Relaxed structures from a DFT study of these cases:
- an O vacancy with added 2 H near the interface of amorphous SiO2 on monolayer MoS2
- an O vacancy near the interface of amorphous SiO2 on monolayer MoS2

They can include metastable forms and reference structures, such as a clean host or a free molecule. Learned potentials proposed many of the starting structures, and made any amorphous part.

A periodic cell (H10Mo16O85S32Si41, charge +4), relaxed in r2SCAN+rVV10:
184
Lattice="12.6898 0 0 0 10.9897 0 0 0 22.2049" pbc="T T T"
S 4.687 7.89 1.947
S 6.28 10.65 1.948
S 1.492 2.396 2.014
S 4.684 2.403 1.96
S 7.894 2.397 2.001
S 3.089 5.135 1.971
S 6.292 5.137 1.962
S 9.481 5.137 2.008
S 12.602 5.134 2.015
S 1.514 7.9 1.969
S 7.874 7.902 1.953
S 11.042 7.918 1.974
S 3.089 10.652 1.96
S 9.459 10.676 1.998
S 12.619 10.675 2.012
S 11.048 2.407 2.106
Mo 3.11 1.49 3.534
Mo 6.267 1.487 3.517
Mo 4.693 4.233 3.521
Mo 7.866 4.24 3.547
Mo 3.103 6.974 3.516
Mo 6.284 6.978 3.504
Mo 9.45 6.995 3.527
Mo 12.63 6.992 3.532
Mo 1.52 9.727 3.538
Mo 4.686 9.731 3.502
Mo 7.859 9.729 3.521
Mo 9.433 1.474 3.607
Mo 12.655 1.471 3.623
Mo 1.523 4.233 3.561
Mo 11.04 4.262 3.626
Mo 11.036 9.741 3.558
S 4.696 7.891 5.046
S 6.259 10.648 5.049
S 1.572 2.408 5.135
S 4.695 2.406 5.082
S 7.808 2.407 5.102
S 3.126 5.157 5.088
S 6.267 5.163 5.08
S 9.411 5.2 5.112
S 12.66 5.196 5.122
S 1.537 7.894 5.087
S 7.851 7.896 5.067
S 11.042 7.898 5.077
S 3.112 10.644 5.07
S 9.42 10.613 5.108
S 12.642 10.602 5.136
S 11.053 2.383 5.22
H 4.487 8.908 7.073
H 8.645 1.892 7.192
Si 10.773 2.557 7.449
H 12.252 6.749 7.448
O 10.97 4.148 7.591
O 4.543 9.709 7.614
O 9.889 9.031 7.671
O 7.304 9.573 7.72
O 9.388 1.875 7.823
H 10.507 8.302 7.811
O 11.598 6.741 8.163
Si 5.91 10.064 8.38
H 1.589 0.493 8.513
O 5.865 0.697 8.607
Si 8.588 9.12 8.61
O 11.822 2.049 8.668
Si 10.987 5.348 8.656
O 3.555 1.964 9.162
O 5.895 3.26 9.298
O 1.256 0.86 9.356
H 12.215 3.687 9.448
O 9.585 5.447 9.354
O 8.388 7.748 9.436
Si 5.196 1.843 9.478
O 6.892 5.625 9.493
O 12.221 4.637 9.721
O 8.737 10.29 9.72
Si 12.228 0.984 9.823
O 5.936 9.325 9.823
O 4.279 5.194 9.997
Si 8.292 6.258 9.974
O 11.317 10.695 9.972
Si 2.323 2.019 10.139
Si 5.796 4.644 10.151
O 1.862 6.024 10.235
O 1.602 3.407 10.365
O 3.894 7.742 10.433
Si 9.819 10.857 10.727
Si 0.929 4.846 10.754
Si 3.395 6.271 10.809
O 9.645 1.478 10.891
Si 4.814 8.964 10.899
O 3.801 10.255 10.969
O 5.12 1.533 11.08
O 0.012 1.488 11.303
O 8.405 6.043 11.567
O 2.563 1.338 11.697
O 5.996 4.491 11.736
Si 4.176 0.527 11.883
O 10.941 6.133 11.92
O 7.449 2.448 12.126
O 9.76 3.752 12.075
O 1.14 10.138 12.056
Si 9.056 2.304 12.191
O 9.778 10.157 12.178
O 0.484 5.035 12.268
O 5.565 8.799 12.318
Si 1.01 0.71 12.351
Si 9.596 5.339 12.408
O 3.401 6.062 12.408
O 0.283 7.696 12.478
Si 6.453 3.475 12.908
Si 12.255 6.302 12.858
Si 1.113 8.893 13.159
O 4.759 0.082 13.285
O 7.397 10.542 13.271
O 2.625 8.373 13.41
O 9.371 1.365 13.477
Si 5.935 9.896 13.478
Si 8.999 10.762 13.513
O 5.134 2.826 13.598
Si 3.15 6.867 13.814
O 0.814 1.089 13.86
O 9.461 5.495 13.979
O 7.282 4.18 14.098
O 11.865 6.29 14.409
O 0.426 9.546 14.464
O 1.96 6.157 14.658
O 4.514 6.945 14.675
O 9.536 10.083 14.838
O 5.814 9.226 14.904
O 3.235 4.005 14.959
Si 4.541 3.09 15.113
Si 10.388 6.172 15.117
Si 0.702 0.009 15.155
O 9.631 7.552 15.429
O 4.154 1.661 15.724
Si 7.226 3.97 15.728
Si 5.117 8.012 15.745
Si 2.197 4.961 15.759
O 2.149 10.975 15.821
O 5.635 3.848 16.032
O 12.231 0.507 16.092
O 7.955 2.57 16.105
Si 9.53 9.03 16.075
O 0.902 4.07 16.17
O 10.529 5.228 16.405
O 7.939 5.14 16.587
O 3.918 8.662 16.607
Si 3.074 0.986 16.714
O 6.264 7.455 16.745
O 10.882 9.174 16.929
O 8.161 9.262 16.92
O 9.97 1.238 17.102
O 2.825 5.58 17.113
O 2.144 2.096 17.403
Si 11.52 1.033 17.47
Si 8.724 2.182 17.501
Si 9.32 5.024 17.488
Si 0.944 3.185 17.566
O 3.863 0.103 17.787
Si 6.993 8.5 17.792
O 12.247 2.425 17.856
Si 4.135 9.512 17.988
O 9.315 3.556 18.146
O 5.741 9.411 18.337
H 7.187 0.765 18.372
Si 11.492 9.306 18.436
O 0.302 8.703 18.509
O 7.733 1.526 18.583
O 9.521 6.154 18.595
Si 2.438 5.396 18.709
O 11.64 10.919 18.651
O 1.349 4.179 18.765
O 3.033 8.973 19.029
O 7.754 7.922 19.083
H 4.354 4.398 19.327
O 1.752 6.71 19.304
Si 1.592 8.305 19.429
O 10.414 8.558 19.392
Si 9.245 7.436 19.549
O 3.767 5.115 19.577
O 1.23 8.779 20.935
O 9.237 7.045 21.116
H 8.608 6.37 21.381
H 1.966 9.049 21.488

A periodic cell (H10Mo16O85S32Si41, charge +4), relaxed in r2SCAN+rVV10:
184
Lattice="12.6898 0 0 0 10.9897 0 0 0 22.2049" pbc="T T T"
S 4.63 7.883 1.944
S 7.815 7.894 1.944
S 6.22 10.642 1.943
S 1.439 2.387 2.006
S 4.625 2.394 1.957
S 7.831 2.389 1.99
S 3.034 5.128 1.964
S 6.233 5.13 1.955
S 9.422 5.128 1.995
S 12.548 5.125 2.001
S 1.461 7.893 1.964
S 10.983 7.909 1.957
S 3.034 10.644 1.958
S 9.398 10.668 1.982
S 12.567 10.667 1.998
S 10.991 2.397 2.089
Mo 3.052 1.48 3.532
Mo 6.21 1.479 3.512
Mo 4.636 4.225 3.516
Mo 7.809 4.232 3.537
Mo 3.046 6.966 3.511
Mo 6.228 6.97 3.498
Mo 9.393 6.984 3.514
Mo 12.571 6.984 3.518
Mo 1.464 9.719 3.532
Mo 4.63 9.723 3.5
Mo 7.804 9.721 3.511
Mo 10.979 9.736 3.538
Mo 9.375 1.466 3.591
Mo 12.596 1.463 3.611
Mo 1.466 4.225 3.551
Mo 10.982 4.252 3.609
S 4.64 7.88 5.04
S 6.207 10.638 5.045
S 1.509 2.4 5.128
S 4.639 2.399 5.078
S 7.755 2.401 5.09
S 3.066 5.148 5.083
S 6.214 5.154 5.073
S 9.36 5.187 5.104
S 12.599 5.185 5.105
S 1.475 7.885 5.078
S 7.798 7.889 5.059
S 10.98 7.898 5.053
S 3.056 10.634 5.072
S 9.366 10.607 5.095
S 12.58 10.595 5.123
S 10.989 2.374 5.201
H 4.565 8.848 7.058
H 8.565 2.033 7.191
H 12.07 6.716 7.202
Si 10.737 2.541 7.448
O 11.03 4.095 7.623
H 10.492 8.287 7.739
O 9.957 9.098 7.705
O 4.581 9.612 7.653
O 7.349 9.635 7.741
O 9.31 1.934 7.809
O 11.443 6.734 7.938
H 1.563 0.615 8.442
Si 5.934 10.077 8.379
O 5.782 0.718 8.542
O 11.781 1.821 8.527
Si 8.638 9.154 8.616
Si 11.065 5.338 8.658
O 3.563 2.154 9.165
O 1.279 0.9 9.336
O 5.998 3.248 9.315
O 9.628 5.436 9.339
O 8.413 7.759 9.394
Si 5.217 1.878 9.456
O 6.937 5.637 9.475
O 12.264 4.959 9.712
Si 12.199 0.948 9.784
O 8.789 10.296 9.761
Si 8.356 6.263 9.932
O 6 9.436 9.87
Si 2.344 2.023 10.126
O 4.351 5.118 10.06
O 11.382 10.631 10.11
Si 5.895 4.634 10.169
O 2.007 6.048 10.2
O 4.08 7.691 10.447
O 1.435 3.379 10.524
Si 0.824 5.112 10.664
Si 3.511 6.249 10.841
Si 9.855 10.833 10.797
O 9.732 1.468 10.94
Si 4.899 8.973 10.927
O 5.106 1.516 11.043
H 0.678 2.915 11.033
O 3.808 10.211 11.004
O 0.027 1.524 11.279
O 8.422 6.08 11.539
O 2.565 1.338 11.67
O 6.123 4.486 11.752
Si 4.197 0.506 11.875
O 10.928 6.175 11.959
O 7.48 2.386 12.129
O 9.751 3.778 12.108
O 1.146 10.146 12.051
Si 9.096 2.309 12.214
O 0.525 5.156 12.234
O 9.767 10.152 12.251
Si 1.016 0.705 12.351
Si 9.582 5.375 12.413
O 3.459 6.077 12.441
O 5.63 8.839 12.358
O 0.247 7.754 12.501
Si 6.513 3.439 12.919
Si 12.24 6.35 12.882
Si 1.119 8.913 13.177
O 4.772 0.115 13.292
O 2.627 8.382 13.412
O 7.41 10.6 13.365
O 9.416 1.393 13.519
Si 5.954 9.938 13.53
O 5.153 2.845 13.579
Si 9.016 10.796 13.581
O 0.81 1.12 13.846
Si 3.172 6.886 13.834
O 9.431 5.558 13.984
O 7.359 4.086 14.127
O 11.864 6.305 14.434
O 0.443 9.588 14.475
O 1.979 6.176 14.672
O 4.526 6.982 14.706
O 3.237 4.008 14.937
O 9.563 10.121 14.902
O 5.788 9.277 14.954
Si 4.556 3.11 15.093
Si 10.377 6.194 15.129
Si 0.718 0.049 15.167
O 9.642 7.579 15.474
O 4.188 1.681 15.717
O 2.176 0.028 15.803
Si 7.243 3.945 15.761
Si 2.22 4.97 15.762
Si 5.123 8.039 15.788
O 5.64 3.881 16.011
O 12.256 0.547 16.113
Si 9.552 9.054 16.124
O 7.926 2.544 16.207
O 0.923 4.09 16.186
O 10.523 5.227 16.401
O 7.944 5.133 16.604
Si 3.107 1.013 16.712
O 3.92 8.664 16.664
O 6.285 7.488 16.774
O 10.912 9.197 16.965
O 8.183 9.289 16.97
O 10.001 1.272 17.146
O 2.877 5.572 17.108
O 2.179 2.121 17.403
Si 11.551 1.06 17.504
Si 9.328 5.042 17.502
Si 8.749 2.194 17.58
Si 0.979 3.209 17.584
O 3.887 0.126 17.785
Si 7.009 8.526 17.832
O 12.287 2.448 17.89
Si 4.15 9.54 18.028
O 9.335 3.587 18.189
O 5.755 9.436 18.375
H 7.251 0.773 18.506
O 0.326 8.723 18.546
Si 11.517 9.328 18.473
O 9.535 6.197 18.581
O 7.811 1.528 18.702
Si 2.494 5.412 18.708
O 11.676 10.942 18.678
O 1.399 4.202 18.778
O 7.766 7.945 19.124
O 3.047 9.033 19.083
O 1.816 6.737 19.282
H 4.39 4.395 19.36
O 10.431 8.583 19.423
Si 1.619 8.323 19.459
O 3.823 5.138 19.577
Si 9.264 7.456 19.569
O 1.23 8.751 20.969
O 9.273 7.036 21.127
H 8.642 6.364 21.397
H 1.954 8.909 21.58

A periodic cell (H10Mo16O85S32Si41, charge +4), relaxed in r2SCAN+rVV10:
184
Lattice="12.6898 0 0 0 10.9897 0 0 0 22.2049" pbc="T T T"
S 4.634 2.402 1.91
S 3.048 5.137 1.909
S 6.238 5.14 1.906
S 1.468 7.921 1.903
S 4.638 7.895 1.891
S 7.824 7.907 1.904
S 10.981 7.938 1.909
S 3.045 10.658 1.908
S 6.231 10.652 1.898
S 9.401 10.684 1.949
S 1.446 2.393 1.958
S 7.838 2.398 1.952
S 10.984 2.401 2.046
S 9.416 5.139 1.951
S 12.548 5.14 1.993
S 12.566 10.688 1.963
Mo 6.231 6.98 3.45
Mo 3.059 1.487 3.486
Mo 6.215 1.487 3.468
Mo 1.512 4.217 3.507
Mo 4.646 4.237 3.468
Mo 7.807 4.246 3.494
Mo 3.05 6.98 3.455
Mo 9.402 6.995 3.475
Mo 12.576 7.053 3.469
Mo 1.477 9.739 3.484
Mo 4.639 9.733 3.451
Mo 7.809 9.734 3.474
Mo 10.977 9.75 3.504
Mo 9.38 1.478 3.563
Mo 12.595 1.487 3.575
Mo 10.94 4.238 3.573
S 12.602 5.213 4.949
S 4.646 2.408 5.033
S 7.75 2.413 5.05
S 3.091 5.166 5.037
S 6.214 5.168 5.029
S 1.493 7.915 5.033
S 4.643 7.892 4.992
S 7.799 7.898 5.017
S 10.983 7.919 5.027
S 3.072 10.642 5.026
S 6.211 10.646 5.006
S 1.525 2.401 5.086
S 9.344 5.199 5.071
S 9.366 10.616 5.069
S 12.588 10.613 5.079
S 10.985 2.38 5.186
H 12.577 5.299 6.3
H 8.516 2.277 7.21
H 4.508 8.803 7.239
Si 10.739 2.63 7.483
O 11.118 4.183 7.577
O 9.901 8.935 7.638
O 4.621 9.703 7.564
O 9.269 2.119 7.802
H 10.493 8.176 7.753
O 7.348 9.557 7.753
O 11.652 6.7 8.106
Si 5.95 10.065 8.399
O 11.723 1.867 8.535
H 12.465 7.088 8.45
O 5.881 0.697 8.608
Si 8.636 9.07 8.626
Si 11.145 5.301 8.784
O 3.573 1.978 9.169
O 5.915 3.252 9.296
O 9.637 5.391 9.296
O 1.2 0.924 9.534
Si 5.192 1.843 9.48
O 6.947 5.592 9.475
O 8.439 7.713 9.476
Si 12.291 0.973 9.732
O 8.844 10.263 9.703
O 12.251 4.789 9.837
O 5.95 9.323 9.838
O 4.323 5.223 9.986
Si 8.368 6.19 9.952
Si 2.281 2.019 10.074
Si 5.825 4.644 10.14
O 11.403 10.701 10.091
O 1.893 6.032 10.271
O 1.657 3.424 10.447
O 3.912 7.747 10.455
Si 0.9 4.849 10.738
Si 3.416 6.266 10.823
Si 9.876 10.835 10.757
O 9.668 1.457 10.935
Si 4.824 8.97 10.919
O 3.815 10.261 10.99
O 5.152 1.53 11.085
O 12.579 1.545 11.474
O 8.456 5.938 11.548
O 2.581 1.356 11.725
O 6.009 4.493 11.73
Si 4.186 0.547 11.884
H 11.896 2.008 11.999
O 10.965 6.139 11.972
O 9.857 3.698 12.145
O 1.15 10.156 12.081
Si 9.065 2.29 12.226
O 7.472 2.472 12.17
O 9.785 10.132 12.205
O 0.542 5.044 12.305
O 5.581 8.815 12.338
Si 1.127 0.718 12.399
Si 9.65 5.303 12.431
O 3.461 6.071 12.43
O 0.286 7.71 12.511
Si 6.458 3.508 12.922
Si 12.303 6.286 12.881
Si 1.13 8.897 13.178
O 4.767 0.104 13.294
O 7.408 10.559 13.296
O 2.645 8.384 13.42
O 9.406 1.345 13.503
Si 5.938 9.919 13.492
Si 9.01 10.744 13.534
O 5.15 2.849 13.624
Si 3.179 6.877 13.819
O 0.865 1.105 13.898
O 9.488 5.468 14.003
O 7.274 4.23 14.112
O 11.901 6.275 14.438
O 0.46 9.56 14.491
O 1.987 6.178 14.675
O 4.531 6.966 14.701
O 5.824 9.255 14.925
O 9.55 10.069 14.86
O 3.264 4.032 15.008
Si 4.562 3.106 15.138
Si 10.421 6.157 15.129
Si 0.727 0.016 15.191
O 9.659 7.536 15.449
O 4.163 1.675 15.743
Si 7.246 3.998 15.737
Si 2.212 4.991 15.782
Si 5.132 8.037 15.761
O 2.157 -0.001 15.888
O 12.235 0.523 16.099
O 8 2.603 16.093
O 5.662 3.845 16.069
Si 9.555 9.013 16.09
O 0.924 4.086 16.191
O 10.55 5.22 16.428
O 7.954 5.163 16.611
O 3.937 8.692 16.63
Si 3.095 1.012 16.753
O 6.274 7.474 16.766
O 10.909 9.168 16.944
O 8.192 9.255 16.946
O 9.985 1.251 17.129
O 2.814 5.625 17.145
O 2.174 2.127 17.447
Si 11.536 1.045 17.484
Si 8.736 2.201 17.502
Si 9.336 5.035 17.503
Si 0.961 3.207 17.588
O 3.895 0.134 17.825
Si 7.012 8.509 17.813
O 12.27 2.433 17.874
Si 4.161 9.539 18.009
O 9.319 3.568 18.171
H 7.176 0.784 18.33
Si 11.517 9.31 18.447
O 5.766 9.428 18.362
O 0.329 8.707 18.532
O 7.721 1.54 18.561
O 9.545 6.166 18.612
Si 2.44 5.419 18.738
O 11.667 10.924 18.66
O 1.342 4.21 18.79
O 3.052 9.002 19.049
O 7.77 7.929 19.108
H 4.395 4.455 19.262
O 1.769 6.726 19.373
O 10.437 8.569 19.413
Si 1.62 8.324 19.459
O 3.777 5.112 19.588
Si 9.266 7.448 19.561
O 1.295 8.798 20.98
O 9.257 7.05 21.13
H 1.907 9.441 21.345
H 8.625 6.367 21.373

A periodic cell (H10Mo16O85S32Si41, charge +4), relaxed in r2SCAN+rVV10:
184
Lattice="12.6898 0 0 0 10.9897 0 0 0 22.2049" pbc="T T T"
S 4.766 2.486 1.913
S 3.176 5.219 1.911
S 6.375 5.222 1.911
S 1.592 8.008 1.907
S 4.769 7.981 1.888
S 7.961 7.995 1.915
S 11.112 8.025 1.931
S 3.171 10.745 1.907
S 6.366 10.738 1.904
S 1.567 2.477 1.97
S 7.978 2.481 1.972
S 9.553 5.222 1.974
S 12.672 5.224 2.015
S -0.001 10.778 1.984
S 9.534 10.774 1.975
S 11.113 2.49 2.077
Mo 3.189 1.573 3.489
Mo 6.343 1.571 3.476
Mo 1.644 4.302 3.517
Mo 4.777 4.322 3.47
Mo 7.937 4.332 3.51
Mo 0.019 7.14 3.487
Mo 3.18 7.066 3.453
Mo 6.361 7.065 3.451
Mo 9.533 7.082 3.494
Mo 1.609 9.825 3.49
Mo 4.766 9.82 3.45
Mo 7.936 9.819 3.489
Mo 11.107 9.834 3.529
Mo 0.034 1.575 3.601
Mo 9.513 1.564 3.593
Mo 11.07 4.322 3.606
S 4.774 2.495 5.036
S 0.055 5.298 4.967
S 3.226 5.256 5.039
S 6.338 5.257 5.035
S 1.634 8.003 5.039
S 4.773 7.978 4.987
S 7.92 7.98 5.024
S 3.203 10.731 5.024
S 6.329 10.731 5.014
S 1.665 2.488 5.098
S 7.871 2.498 5.065
S 9.466 5.29 5.091
S 11.118 8 5.053
S 0.037 10.695 5.096
S 9.491 10.697 5.091
S 11.123 2.465 5.236
H 0.075 5.365 6.318
H 8.65 2.185 7.152
H 4.389 8.854 7.222
Si 10.817 2.706 7.548
O 4.541 9.756 7.525
O 11.111 4.302 7.612
O 9.792 8.89 7.572
O 7.262 9.524 7.702
O 9.37 2.114 7.803
H 10.526 8.329 7.849
Si 5.878 10.044 8.376
O 11.709 6.781 8.484
O 5.861 0.665 8.645
Si 8.546 9.056 8.586
O 11.753 2.17 8.801
Si 11.043 5.367 8.847
H 12.551 7.07 8.857
O 3.548 1.944 9.177
O 9.551 5.394 9.345
O 1.171 0.882 9.375
O 5.879 3.219 9.353
O 8.358 7.701 9.443
Si 5.156 1.804 9.52
O 6.859 5.582 9.532
H 12.121 3.589 9.593
O 8.743 10.243 9.656
O 5.857 9.213 9.764
Si 12.3 0.99 9.855
O 12.175 4.55 9.887
O 11.28 10.757 9.904
O 4.243 5.166 10.018
Si 8.264 6.214 9.994
Si 2.238 1.893 10.063
Si 5.755 4.605 10.195
O 1.791 5.948 10.292
O 1.618 3.332 10.442
O 3.797 7.698 10.442
Si 9.801 10.861 10.669
Si 3.338 6.22 10.838
O 9.489 1.453 10.86
Si 0.932 4.723 10.868
Si 4.749 8.911 10.878
O 3.767 10.209 10.949
O 5.095 1.474 11.114
O 12.565 1.437 11.429
O 8.406 6.011 11.585
O 2.52 1.264 11.694
O 5.942 4.484 11.785
Si 4.104 0.482 11.882
O 10.942 6.057 11.96
O 9.717 3.699 12.079
O 1.079 10.086 12.082
O 9.767 10.129 12.112
Si 8.988 2.26 12.195
O 7.386 2.443 12.204
O 5.53 8.742 12.28
Si 0.975 0.673 12.363
O 0.489 4.963 12.378
Si 9.579 5.279 12.43
O 3.355 6.016 12.438
O 0.258 7.632 12.527
Si 12.245 6.237 12.922
Si 6.387 3.471 12.966
Si 1.078 8.856 13.182
O 7.371 10.489 13.197
O 4.712 0.014 13.275
O 2.596 8.339 13.427
Si 5.908 9.85 13.429
Si 8.974 10.7 13.449
O 9.339 1.304 13.46
O 5.072 2.81 13.651
Si 3.113 6.836 13.838
O 0.878 1.024 13.897
O 9.432 5.421 14.002
O 7.192 4.194 14.164
O 11.82 6.243 14.465
O 0.406 9.494 14.505
O 1.922 6.145 14.702
O 4.483 6.907 14.689
O 9.496 9.99 14.77
O 5.836 9.17 14.857
O 3.213 4.016 15.048
Si 4.483 3.049 15.165
Si 10.337 6.106 15.151
Si 0.671 10.956 15.178
O 9.561 7.476 15.468
O 4.047 1.615 15.732
Si 5.112 7.995 15.721
Si 7.17 3.925 15.781
Si 2.148 4.96 15.815
Si 9.488 8.985 16.04
O 2.056 10.916 15.967
O 12.155 0.495 16.051
O 7.938 2.532 16.114
O 5.59 3.748 16.12
O 0.862 4.045 16.209
O 10.469 5.164 16.442
O 3.925 8.688 16.569
O 7.876 5.086 16.663
O 6.243 7.436 16.739
Si 3.011 0.958 16.778
O 10.854 9.139 16.879
O 8.136 9.255 16.905
O 9.918 1.163 17.144
O 2.724 5.602 17.186
Si 11.482 0.983 17.454
O 2.115 2.091 17.484
Si 8.677 2.122 17.517
Si 9.271 4.956 17.534
Si 0.889 3.159 17.601
O 3.845 0.094 17.84
Si 6.976 8.483 17.777
O 12.199 2.375 17.865
Si 4.119 9.494 17.976
O 9.274 3.483 18.186
H 7.088 0.734 18.34
O 5.723 9.384 18.342
O 0.306 8.639 18.433
Si 11.491 9.243 18.371
O 7.66 1.468 18.58
O 11.656 10.851 18.621
O 9.49 6.069 18.659
O 1.245 4.167 18.809
Si 2.354 5.365 18.776
O 3.001 8.912 18.98
O 7.753 7.898 19.057
H 4.302 4.372 19.267
O 10.43 8.492 19.349
O 1.704 6.669 19.445
Si 1.565 8.269 19.417
Si 9.234 7.404 19.537
O 3.69 5.024 19.616
O 1.222 8.763 20.93
O 9.206 7.077 21.125
H 1.19 9.713 21.064
H 8.54 6.436 21.387

A periodic cell (H10Mo16O85S32Si41, charge +2), relaxed in r2SCAN+rVV10:
184
Lattice="12.6898 0 0 0 10.9897 0 0 0 22.2049" pbc="T T T"
S 0.635 1.286 1.466
S 3.808 1.288 1.465
S 6.97 1.282 1.462
S 10.15 1.278 1.472
S 2.215 4.036 1.485
S 5.39 4.029 1.479
S 8.56 4.029 1.486
S 11.732 4.041 1.504
S 0.618 6.76 1.515
S 3.795 6.762 1.484
S 6.977 6.763 1.482
S 10.165 6.775 1.506
S 2.219 9.514 1.497
S 5.389 9.512 1.471
S 8.568 9.507 1.463
S 11.739 9.511 1.481
Mo 2.229 0.369 3.021
Mo 5.39 0.365 3.022
Mo 8.549 0.352 3.013
Mo 11.744 0.359 3.028
Mo 0.64 3.108 3.04
Mo 3.805 3.112 3.035
Mo 6.973 3.107 3.037
Mo 10.138 3.108 3.039
Mo 5.39 5.856 3.042
Mo 8.564 5.86 3.046
Mo 3.806 8.595 3.034
Mo 6.983 8.598 3.026
Mo 10.149 8.61 3.046
Mo 2.216 5.855 3.059
Mo 11.731 5.866 3.08
Mo 0.628 8.602 3.053
S 0.659 1.273 4.564
S 3.809 1.278 4.585
S 6.972 1.269 4.582
S 10.125 1.261 4.559
S 2.224 4.018 4.603
S 5.391 4.023 4.594
S 8.553 4.024 4.598
S 11.725 4.006 4.606
S 0.636 6.78 4.626
S 3.811 6.774 4.603
S 6.976 6.777 4.597
S 10.133 6.789 4.616
S 2.227 9.529 4.59
S 5.395 9.517 4.568
S 8.55 9.527 4.581
S 11.733 9.528 4.6
H 11.038 0.839 6.494
H 11.463 3.698 6.618
H 4.419 9.859 6.647
O 11.834 0.878 7.054
H 10.118 7.989 7.514
O 4.424 10.253 7.533
O 11.443 3.499 7.621
H 12.359 6.42 7.583
O 9.474 8.703 7.574
O 11.464 6.184 7.854
O 6.997 9.358 8.047
Si 12.167 1.994 8.128
H 3.37 0.526 8.206
Si 5.59 9.882 8.629
Si 11.172 4.857 8.717
Si 8.298 8.574 8.67
O 3.175 1.259 8.874
O 8.046 7.009 9.031
O 9.634 4.865 9.125
Si 1.515 1.667 9.244
O 5.645 0.343 9.4
O 5.111 2.976 9.521
O 6.974 4.662 9.47
O 11.467 1.718 9.574
O 5.086 8.748 9.643
Si 8.27 5.583 9.733
O 0.893 0.251 9.773
O 12.287 4.446 9.775
Si 4.657 1.504 9.87
O 8.638 9.311 10.065
Si 5.676 4.269 10.348
O 1.951 5.359 10.329
O 4.565 5.427 10.309
O 1.581 2.802 10.396
O 11.099 10.2 10.385
Si 12.086 0.466 10.46
Si 0.879 4.25 10.765
O 3.204 7.528 10.964
Si 4.297 8.69 11.05
Si 9.587 10.177 11.016
O 9.061 0.73 11.084
Si 3.253 5.935 11.097
O 3.464 10.059 11.248
O 8.396 5.614 11.34
O 4.21 1.469 11.392
O 5.92 3.981 11.92
O 10.815 5.327 11.949
O 12.404 0.936 11.964
O 9.22 3.152 12.142
O 5.379 8.494 12.242
Si 3.67 0.252 12.345
Si 8.613 1.659 12.348
O 0.45 4.444 12.311
Si 9.345 4.766 12.344
O 6.986 1.731 12.383
O 9.621 9.566 12.514
O 0.808 9.578 12.554
O 3.194 5.497 12.654
O 0.03 7.064 12.7
O 2.251 0.749 12.915
Si 12.098 5.583 12.905
Si 0.739 0.165 12.968
Si 6.138 2.909 13.118
O 4.725 10.699 13.434
Si 0.792 8.254 13.498
Si 5.727 9.413 13.55
O 7.254 9.908 13.564
O 9.075 0.844 13.682
O 4.757 2.417 13.81
O 2.313 7.737 13.772
Si 8.828 10.217 13.794
O 9.067 5.134 13.874
Si 2.839 6.224 14.068
O 7.03 3.486 14.343
O 0.138 0.334 14.438
O 11.579 5.513 14.431
O 1.642 5.481 14.89
O 4.205 6.25 14.932
O 5.479 8.566 14.881
O 0.106 8.724 14.903
Si 10.074 5.585 15.062
O 9.392 9.611 15.162
Si 4.217 2.471 15.352
O 2.91 3.375 15.371
O 9.487 7.016 15.52
Si 0.338 10.19 15.59
Si 4.847 7.425 15.836
O 3.844 0.998 15.873
Si 6.936 3.279 15.959
Si 1.842 4.358 16.06
O 1.864 10.27 16.101
O 5.361 3.121 16.298
O 10.116 4.54 16.287
Si 9.291 8.435 16.277
O 7.731 1.925 16.392
O 0.567 3.451 16.527
O 3.686 8.114 16.724
O 12.028 10.575 16.748
O 7.581 4.504 16.798
O 5.99 6.87 16.848
Si 2.794 0.332 16.905
O 7.862 8.639 17.04
O 10.494 8.497 17.33
O 2.425 5.065 17.399
O 9.756 0.635 17.486
Si 9.058 4.447 17.51
O 1.905 1.46 17.634
Si 8.53 1.633 17.789
Si 0.7 2.521 17.883
Si 6.715 7.873 17.92
Si 11.266 0.33 17.953
O 3.626 10.485 18.002
Si 3.875 8.893 18.135
O 12.049 1.712 18.28
O 9.147 3.049 18.31
O 9.37 5.673 18.484
O 5.47 8.756 18.529
H 6.981 0.324 18.779
O 12.665 8.05 18.752
Si 11.15 8.634 18.803
O 7.542 1.086 18.943
Si 2.135 4.81 18.995
O 1.138 3.517 19.083
O 2.744 8.303 19.128
O 7.484 7.258 19.198
O 11.227 10.23 19.164
H 4.121 3.9 19.487
Si 8.957 6.717 19.648
Si 1.309 7.701 19.627
O 1.427 6.09 19.658
O 3.519 4.579 19.8
O 10.129 7.837 19.794
O 8.839 6.011 21.095
O 1.004 8.317 21.091
H 8.154 5.346 21.202
H 1.725 8.758 21.55
